Computed values

[DSH] Ga2AlBN4 [P-42m, no. 111], +0.75% shear strain between [100] and [001]: theoretical minimum direct band gap = 4.704 eV